First-principles data

We ran HSE06 on Ag_i in corundum (aluminum(III) oxide) (charge +2, spin 1/2, about Ci symmetry, nucleus: Ag with 6 O at 2.07 to 2.18 Å and 2 Al at 2.30 Å, part of the defect and with the most spin) (remark: transition-metal guests' couplings missed their lab check; the orbital term is left out, and may be large) and found that its b(¹⁰⁷Ag) (A∥ = a + 2b) is 32.7 MHz.